Calculated properties

Si4Se5S (C2/m) | HSE06 | computed band gap 0.00 eV